| compound | symmetry | system | functional | remark | mass-weighted displacement ΔQ between the charge states (-2/-3) [amu^½ Å] | largest displacement of an atom between the charge states (-2/-3) [Å] |
|---|---|---|---|---|---|---|
| hafnium dioxide (HfO2) | Pca2_1 | substitutional indium impurity at the hafnium site, net spin moment: 1 μB for charge -2, 0 μB for charge -3 | DD-r2SCAN | one charge is never the lowest (negative U); the same atoms are lower as another defect | 5.71 | 0.50 |